compound & case & method & result \\
\hline
first transition state in the aqueous cleavage of the Si-N bond of Si(OH)3-N(SiH3)2 (a cluster model of silicon nitride) by F⁻ & 3 further explicit waters, etchant at 1 mol/L, associative path; at this point: Si-F forms & ωB97M-V/SMD//B3LYP-D4 & Si–N(leaving group) Wiberg bond index 0.70; intrinsic atomic orbital (IAO) charge on the Si center 1.85 e; IAO-derived partial atomic charge on the N being displaced -1.34 e; Wiberg bond index of the forming Si–F bond 0.23 \\
first transition state in the aqueous cleavage of the Si-N bond of Si(OSi(OH)3)(OH)2-NHSiH3 (a cluster model of nitride with silica on it) by HF2⁻ & 3 further explicit waters, etchant at 1 mol/L, associative path; at this point: Si-F forms & ωB97M-V/SMD//B3LYP-D4 & Si–N(leaving group) Wiberg bond index 0.78; intrinsic atomic orbital (IAO) charge on the Si center 1.88 e; IAO-derived partial atomic charge on the N being displaced -1.19 e; Wiberg bond index of the forming Si–F bond 0.15 \\
second transition state in the aqueous cleavage of the Si-N bond of SiF3-NHSiH3 (a cluster model of silicon nitride) by H3PO4 with H3O⁺ & 3 further explicit waters, etchant at 1 mol/L, its parts already together, associative path; at this point: H transfer & ωB97M-V/SMD//B3LYP-D4 & Si–N(leaving group) Wiberg bond index 0.65; intrinsic atomic orbital (IAO) charge on the Si center 1.99 e; IAO-derived partial atomic charge on the N being displaced -1.10 e \\
first transition state in the aqueous cleavage of the Si-N bond of SiH(NH2)2-NHSiH3 (a cluster model of hydrogen-rich nitride or polysilazane) by acid hydrolysis with H3O⁺ & 3 further explicit waters, etchant at 1 mol/L, associative path; at this point: Si-O forms & ωB97M-V/SMD//B3LYP-D4 & Si–N(leaving group) Wiberg bond index 0.84; intrinsic atomic orbital (IAO) charge on the Si center 1.51 e; IAO-derived partial atomic charge on the N being displaced -1.18 e; Wiberg bond index of the forming Si–O bond 0.11 \\